An O atom (bonded to 2 In and 1 Zn; 2.96 Å from the defect) at an O vacancy holding one H (charge +1; as H on metal; the missing O was bonded to 4 In; nearest metals In at 1.9 Å, In at 2.4 Å, In at 2.4 Å, In at 2.8 Å and Zn at 3.5 Å) in amorphous indium zinc oxide with an atomic In:Zn ratio of 2:1 was studied in r2SCAN (remark: not checked against measurements; a learned potential made the glass; without the cell's charged background, about 0.2 eV higher per unit of positive charge; with the core hole its sign may differ), where its initial-state ΔBE(O 1s) vs. the O mean in the defect-free film equals 0.18 eV and its initial-state ΔBE(O 1s) vs. the same atom without the defect equals 0.15 eV. An O atom (bonded to 2 Ga; 3.58 Å from the defect) at an O vacancy (charge +2; the missing O was bonded to 2 In and 1 Ga; nearest metals In at 2.2 Å, In at 2.3 Å, Ga at 2.8 Å, Ga at 3.3 Å and Ga at 3.5 Å) in amorphous indium gallium oxide with an atomic In:Ga ratio of 1:2 was studied in r2SCAN (remark: not checked against measurements; a learned potential made the glass; includes a lasting rearrangement of the glass; without the cell's charged background, about 0.2 eV higher per unit of positive charge; with the core hole its sign may differ), where its initial-state ΔBE(O 1s) vs. the O mean in the defect-free film equals -1.23 eV and its initial-state ΔBE(O 1s) vs. the same atom without the defect equals -0.26 eV. Within r2SCAN, an O atom (bonded to 1 In, 1 Ga and 1 Zn; to 2 In, 1 Ga and 1 Zn without the defect; 3.57 Å from the defect) at an O vacancy with one H 2.7 Å away (charge -1; as H on metal; the missing O was bonded to 1 Ga and 2 Zn; the metals nearest to the vacant site are Ga at 1.4 Å, Zn at 1.8 Å, Ga at 2.9 Å, Zn at 3.4 Å and Ga at 3.7 Å) in amorphous InGaZnO4 of low density (5.53 g/cm³) (remark: not checked against measurements; a learned potential made the glass; metals trap two of the electrons, and in HSE06 such forms are almost never as stable as charge +1; without the cell's charged background, about 0.2 eV higher per unit of positive charge; with the core hole its sign may differ) is found to have an initial-state ΔBE(O 1s) vs. the O mean in the defect-free film of 0.35 eV and an initial-state ΔBE(O 1s) vs. the same atom without the defect of 0.07 eV. Within r2SCAN, an O atom (bonded to 1 In, 1 Ga and 1 Zn; 3.30 Å from the defect) at an O vacancy (charge 0; the missing O was bonded to 1 In and 2 Ga; nearest metals Ga at 1.8 Å, In at 1.8 Å, Ga at 2.6 Å, Ga at 3.3 Å and Ga at 3.3 Å) in a-InGaZnO (In:Ga:Zn = 1:4:1) (remark: not checked against measurements; a learned potential made the glass; with the core hole its sign may differ) is found to have an initial-state ΔBE(O 1s) vs. the O mean in the defect-free film of -0.80 eV and an initial-state ΔBE(O 1s) vs. the same atom without the defect of -0.18 eV. An O atom (bonded to 1 Ga and 3 Zn; 3.16 Å from the defect) at an O vacancy holding one H (charge +1; as H on metal; the missing O was bonded to 4 Zn; nearest metals Zn at 1.8 Å, Zn at 2.1 Å, Zn at 2.7 Å, Zn at 2.8 Å and Ga at 3.5 Å) in a-InGaZnO (In:Ga:Zn = 1:3:6) was studied in r2SCAN (remark: not checked against measurements; a learned potential made the glass; without the cell's charged background, about 0.2 eV higher per unit of positive charge; with the core hole its sign may differ), where its initial-state ΔBE(O 1s) vs. the O mean in the defect-free film equals 0.44 eV and its initial-state ΔBE(O 1s) vs. the same atom without the defect equals 0.07 eV. An O atom (bonded to 2 In, 1 Ga and 1 Zn; 2.81 Å from the defect) at an O vacancy with one H 3.6 Å away (charge -1; as H on metal; the missing O was bonded to 1 In, 2 Ga and 1 Zn; the metals nearest to the vacant site are Ga at 1.3 Å, In at 1.7 Å, Zn at 2.7 Å, Ga at 3.1 Å and Zn at 3.3 Å) in a-InGaZnO (In:Ga:Zn = 2:1:3) was studied in r2SCAN (remark: not checked against measurements; a learned potential made the glass; metals trap two of the electrons, and in HSE06 such forms are almost never as stable as charge +1; without the cell's charged background, about 0.2 eV higher per unit of positive charge; with the core hole its sign may differ), where its initial-state ΔBE(O 1s) vs. the O mean in the defect-free film equals -0.09 eV and its initial-state ΔBE(O 1s) vs. the same atom without the defect equals -0.34 eV. An O atom (bonded to 2 In and 1 Ga; 2.50 Å from the defect) at an O vacancy (charge +2; the missing O was bonded to 4 In; nearest metals In at 2.2 Å, In at 2.3 Å, In at 2.3 Å, In at 2.5 Å and In at 3.6 Å) in amorphous In-Ga oxide (In:Ga = 2:1) was studied in r2SCAN (remark: not checked against measurements; a learned potential made the glass; without the cell's charged background, about 0.2 eV higher per unit of positive charge; with the core hole its sign may differ), where its initial-state ΔBE(O 1s) vs. the O mean in the defect-free film equals -0.19 eV and its initial-state ΔBE(O 1s) vs. the same atom without the defect equals 0.52 eV. Within r2SCAN, an O atom (bonded to 2 In and 1 Ga; 3.56 Å from the defect) at an O vacancy holding one H (charge -1; as H on metal; the missing O was bonded to 1 In and 3 Zn; nearest metals Zn at 1.7 Å, Zn at 1.9 Å, In at 2.0 Å, Zn at 2.1 Å and Zn at 3.3 Å) in a-InGaZnO (In:Ga:Zn = 3:1:2) (remark: not checked against measurements; a learned potential made the glass; it may ionize in a larger cell; metals trap two of the electrons, and in HSE06 such forms are almost never as stable as charge +1; without the cell's charged background, about 0.2 eV higher per unit of positive charge; with the core hole its sign may differ) is found to have an initial-state ΔBE(O 1s) vs. the O mean in the defect-free film of -0.23 eV and an initial-state ΔBE(O 1s) vs. the same atom without the defect of -0.22 eV. Within r2SCAN, an O atom (bonded to 3 In and 1 Zn; 3.98 Å from the defect) at interstitial H (charge +1; as a hydroxyl; nearest metals In at 2.5 Å, In at 2.6 Å, In at 2.7 Å, Ga at 2.7 Å and Zn at 3.0 Å) in a-InGaZnO (In:Ga:Zn = 5:1:6) (remark: not checked against measurements; a learned potential made the glass; without the cell's charged background, about 0.2 eV higher per unit of positive charge; with the core hole its sign may differ) is found to have an initial-state ΔBE(O 1s) vs. the O mean in the defect-free film of 0.04 eV and an initial-state ΔBE(O 1s) vs. the same atom without the defect of -0.11 eV. An O atom (neighbours Zn at 1.87 Å (which has 4 O), Zn at 1.91 Å (4 O), Zn at 2.01 Å (4 O), Zn at 2.02 Å (4 O)) in amorphous gallium zinc oxide with an atomic Ga:Zn ratio of 1:5 (undefected host, quenched structure no. 6) was studied in r2SCAN (remark: not checked against measurements; a learned potential made the glass), where its initial-state ΔBE(O 1s) vs. the O mean in the defect-free film equals 0.04 eV. An O atom (bonded to 4 In; 2.70 Å from the defect) at interstitial H (charge -1; as H on metal; nearest metals Zn at 1.8 Å, In at 2.0 Å, Zn at 2.8 Å, Zn at 3.0 Å and In at 3.0 Å) in amorphous In-Zn oxide (In:Zn = 1:2) was studied in r2SCAN (remark: not checked against measurements; a learned potential made the glass; usually not the lowest form at this charge; without the cell's charged background, about 0.2 eV higher per unit of positive charge; with the core hole its sign may differ), where its initial-state ΔBE(O 1s) vs. the O mean in the defect-free film equals -0.43 eV and its initial-state ΔBE(O 1s) vs. the same atom without the defect equals -0.34 eV. Within r2SCAN, an O atom (of a hydroxyl; neighbours In at 2.17 Å (which has 6 O), In at 2.25 Å (6 O), In at 2.25 Å (5 O); H at 0.987 Å; 0.99 Å from the defect) at interstitial H (charge +1; as a hydroxyl; nearest metals In at 2.6 Å, In at 2.7 Å, In at 2.7 Å, In at 2.8 Å and In at 2.8 Å) in amorphous In-Zn oxide (In:Zn = 5:1) (remark: not checked against measurements; a learned potential made the glass; without the cell's charged background, about 0.2 eV higher per unit of positive charge; with the core hole its sign may differ) is found to have an initial-state ΔBE(O 1s) vs. the O mean in the defect-free film of 0.85 eV and an initial-state ΔBE(O 1s) vs. the same atom without the defect of 1.47 eV. Within r2SCAN, an O atom (bonded to 2 Ga and 2 Zn; 3.09 Å from the defect) at interstitial H (charge -1; as H on metal; nearest metals Zn at 1.7 Å, Zn at 1.7 Å, Ga at 2.6 Å, Ga at 3.0 Å and Zn at 3.6 Å) in a-InGaZnO (In:Ga:Zn = 1:3:2) (remark: not checked against measurements; a learned potential made the glass; usually not the lowest form at this charge; without the cell's charged background, about 0.2 eV higher per unit of positive charge; with the core hole its sign may differ) is found to have an initial-state ΔBE(O 1s) vs. the O mean in the defect-free film of 0.57 eV and an initial-state ΔBE(O 1s) vs. the same atom without the defect of -0.06 eV. Within r2SCAN, an O atom (bonded to 4 Zn; 3.01 Å from the defect) at an O vacancy (charge +2; the missing O was bonded to 1 Ga and 3 Zn; nearest metals Zn at 2.1 Å, Ga at 2.3 Å, Zn at 2.5 Å, Zn at 2.7 Å and Zn at 2.9 Å) in amorphous gallium zinc oxide with an atomic Ga:Zn ratio of 1:2 (remark: not checked against measurements; a learned potential made the glass; includes a lasting rearrangement of the glass; without the cell's charged background, about 0.2 eV higher per unit of positive charge; with the core hole its sign may differ) is found to have an initial-state ΔBE(O 1s) vs. the O mean in the defect-free film of 0.28 eV and an initial-state ΔBE(O 1s) vs. the same atom without the defect of 0.26 eV. Within r2SCAN, an O atom (bonded to 3 Ga; 2.97 Å from the defect) at an O vacancy holding one H (charge -1; as H on metal; the missing O was bonded to 2 Ga and 1 Zn; nearest metals Ga at 1.8 Å, Ga at 1.9 Å, Ga at 3.1 Å, Ga at 3.1 Å and Zn at 3.3 Å) in amorphous gallium zinc oxide with an atomic Ga:Zn ratio of 2:1 (remark: not checked against measurements; a learned potential made the glass; metals trap two of the electrons; without the cell's charged background, about 0.2 eV higher per unit of positive charge; with the core hole its sign may differ) is found to have an initial-state ΔBE(O 1s) vs. the O mean in the defect-free film of 0.10 eV and an initial-state ΔBE(O 1s) vs. the same atom without the defect of 0.12 eV. An O atom (bonded to 3 In and 1 Zn; 3.65 Å from the defect) at an O vacancy holding one H (charge +1; as H on metal; the missing O was bonded to 1 In and 3 Zn; nearest metals Zn at 2.0 Å, In at 2.2 Å, Zn at 2.3 Å, In at 3.0 Å and Zn at 3.1 Å) in amorphous In-Zn oxide (In:Zn = 1:1) was studied in r2SCAN (remark: not checked against measurements; a learned potential made the glass; includes a lasting rearrangement of the glass; without the cell's charged background, about 0.2 eV higher per unit of positive charge; with the core hole its sign may differ), where its initial-state ΔBE(O 1s) vs. the O mean in the defect-free film equals -0.19 eV and its initial-state ΔBE(O 1s) vs. the same atom without the defect equals -0.05 eV. An O atom (bonded to 3 Ga; 3.70 Å from the defect) at an O vacancy holding two H (charge 0; as two H on metals; the missing O was bonded to 2 Ga and 1 Zn; nearest metals Ga at 1.7 Å, Ga at 1.9 Å, Zn at 2.0 Å, Ga at 3.0 Å and Ga at 3.2 Å) in amorphous gallium zinc oxide with an atomic Ga:Zn ratio of 5:1 was studied in r2SCAN (remark: not checked against measurements; a learned potential made the glass; with the core hole its sign may differ), where its initial-state ΔBE(O 1s) vs. the O mean in the defect-free film equals 0.61 eV and its initial-state ΔBE(O 1s) vs. the same atom without the defect equals 0.48 eV. An O atom (neighbours In at 2.05 Å (which has 5 O), In at 2.08 Å (5 O), In at 2.12 Å (6 O)) in amorphous indium gallium oxide with an atomic In:Ga ratio of 3:1 (undefected host, quenched structure no. 5) was studied in r2SCAN (remark: not checked against measurements; a learned potential made the glass), where its initial-state ΔBE(O 1s) vs. the O mean in the defect-free film equals -0.28 eV. Within r2SCAN, an O atom (bonded to 1 In and 3 Zn; 2.40 Å from the defect) at an O vacancy (charge +2; the missing O was bonded to 1 In and 2 Zn; nearest metals In at 2.1 Å, Zn at 2.3 Å, Zn at 2.4 Å, Zn at 3.1 Å and Zn at 3.1 Å) in amorphous indium zinc oxide with an atomic In:Zn ratio of 1:5 (remark: not checked against measurements; a learned potential made the glass; without the cell's charged background, about 0.2 eV higher per unit of positive charge; with the core hole its sign may differ) is found to have an initial-state ΔBE(O 1s) vs. the O mean in the defect-free film of 0.41 eV and an initial-state ΔBE(O 1s) vs. the same atom without the defect of 0.37 eV. Within r2SCAN, an O atom (bonded to 3 Ga; 2.99 Å from the defect) at an O vacancy holding one H (charge +1; as H on metal; the missing O was bonded to 3 Ga; nearest metals Ga at 1.7 Å, Ga at 1.9 Å, Ga at 2.3 Å, Ga at 3.0 Å and Ga at 3.7 Å) in Ga2O3 in the amorphous state (remark: not checked against measurements; a learned potential made the glass; without the cell's charged background, about 0.2 eV higher per unit of positive charge; with the core hole its sign may differ) is found to have an initial-state ΔBE(O 1s) vs. the O mean in the defect-free film of 0.72 eV and an initial-state ΔBE(O 1s) vs. the same atom without the defect of 0.40 eV. An O atom (bonded to 2 In and 1 Ga; 2.95 Å from the defect) at interstitial H (charge +1; as a hydroxyl; nearest metals Zn at 2.4 Å, Zn at 2.4 Å, In at 2.7 Å, In at 2.9 Å and Ga at 3.0 Å) in a-InGaZnO (In:Ga:Zn = 3:1:1) was studied in r2SCAN (remark: not checked against measurements; a learned potential made the glass; without the cell's charged background, about 0.2 eV higher per unit of positive charge; with the core hole its sign may differ), where its initial-state ΔBE(O 1s) vs. the O mean in the defect-free film equals 0.39 eV and its initial-state ΔBE(O 1s) vs. the same atom without the defect equals 0.17 eV. Within r2SCAN, an O atom (neighbours Ga at 1.83 Å (which has 4 O), Ga at 1.89 Å (5 O), In at 2.14 Å (5 O)) in amorphous In-Ga oxide (In:Ga = 1:5) (defect-free, quenched sample 4) (remark: not checked against measurements; a learned potential made the glass) is found to have an initial-state ΔBE(O 1s) vs. the O mean in the defect-free film of -0.08 eV. An O atom (bonded to 2 In and 1 Zn; 3.72 Å from the defect) at an O vacancy holding one H (charge +1; as H on metal; the missing O was bonded to 4 In; nearest metals In at 2.1 Å, In at 2.3 Å, In at 2.5 Å, In at 2.6 Å and Ga at 3.3 Å) in a-InGaZnO (In:Ga:Zn = 4:1:1) was studied in r2SCAN (remark: not checked against measurements; a learned potential made the glass; without the cell's charged background, about 0.2 eV higher per unit of positive charge; with the core hole its sign may differ), where its initial-state ΔBE(O 1s) vs. the O mean in the defect-free film equals -0.11 eV and its initial-state ΔBE(O 1s) vs. the same atom without the defect equals 0.22 eV. Within r2SCAN, an O atom (bonded to 2 In and 2 Zn; to 2 In and 1 Zn without the defect; 3.84 Å from the defect) at interstitial H (charge -1; as H on metal; nearest metals In at 1.8 Å, Zn at 1.9 Å, Ga at 2.7 Å, Zn at 2.8 Å and In at 3.6 Å) in a-InGaZnO (In:Ga:Zn = 2:1:2) (remark: not checked against measurements; a learned potential made the glass; usually not the lowest form at this charge; includes a lasting rearrangement of the glass; without the cell's charged background, about 0.2 eV higher per unit of positive charge; with the core hole its sign may differ) is found to have an initial-state ΔBE(O 1s) vs. the O mean in the defect-free film of -0.13 eV and an initial-state ΔBE(O 1s) vs. the same atom without the defect of 0.11 eV. Within r2SCAN, an O atom (bonded to 1 Ga and 2 Zn; 3.54 Å from the defect) at interstitial H (charge -1; as H on metal; nearest metals Zn at 1.7 Å, Zn at 1.8 Å, Ga at 3.0 Å, Ga at 3.1 Å and Ga at 3.1 Å) in amorphous gallium zinc oxide with an atomic Ga:Zn ratio of 1:1 (remark: not checked against measurements; a learned potential made the glass; usually not the lowest form at this charge; without the cell's charged background, about 0.2 eV higher per unit of positive charge; with the core hole its sign may differ) is found to have an initial-state ΔBE(O 1s) vs. the O mean in the defect-free film of -0.89 eV and an initial-state ΔBE(O 1s) vs. the same atom without the defect of -0.15 eV. An O atom (neighbours Ga at 1.86 Å (which has 4 O), Ga at 1.91 Å (4 O), In at 2.10 Å (5 O); 1.48 Å from the defect) at an O vacancy (charge +2; the missing O was bonded to 1 In and 2 Ga; nearest metals Ga at 1.9 Å, In at 2.0 Å, Ga at 2.2 Å, In at 2.9 Å and Ga at 3.6 Å) in amorphous In-Ga-Zn oxide (In:Ga:Zn = 2:3:1) was studied in r2SCAN (remark: not checked against measurements; a learned potential made the glass; includes a lasting rearrangement of the glass; without the cell's charged background, about 0.2 eV higher per unit of positive charge; with the core hole its sign may differ), where its initial-state ΔBE(O 1s) vs. the O mean in the defect-free film equals 0.81 eV and its initial-state ΔBE(O 1s) vs. the same atom without the defect equals 0.96 eV. An O atom (of a hydroxyl; neighbours Ga at 1.93 Å (which has 5 O), Ga at 1.94 Å (4 O); H at 0.970 Å; 0.97 Å from the defect) at interstitial H (charge +1; as a hydroxyl; nearest metals Ga at 2.5 Å, Ga at 2.5 Å, Zn at 2.9 Å, In at 3.0 Å and In at 3.9 Å) in a-InGaZnO (In:Ga:Zn = 1:2:1) was studied in r2SCAN (remark: not checked against measurements; a learned potential made the glass; without the cell's charged background, about 0.2 eV higher per unit of positive charge; with the core hole its sign may differ), where its initial-state ΔBE(O 1s) vs. the O mean in the defect-free film equals 1.26 eV and its initial-state ΔBE(O 1s) vs. the same atom without the defect equals 1.16 eV. Within r2SCAN, an O atom (bonded to 2 In and 1 Ga; 3.06 Å from the defect) at an O vacancy holding one H (charge -1; as H on metal; the missing O was bonded to 2 In, 1 Ga and 1 Zn; nearest metals Ga at 2.1 Å, In at 2.1 Å, Zn at 2.5 Å, In at 2.5 Å and In at 3.6 Å) in a-InGaZnO (In:Ga:Zn = 3:2:1) (remark: not checked against measurements; a learned potential made the glass; metals trap two of the electrons, and in HSE06 such forms are almost never as stable as charge +1; includes a lasting rearrangement of the glass; without the cell's charged background, about 0.2 eV higher per unit of positive charge; with the core hole its sign may differ) is found to have an initial-state ΔBE(O 1s) vs. the O mean in the defect-free film of 0.10 eV and an initial-state ΔBE(O 1s) vs. the same atom without the defect of -0.25 eV.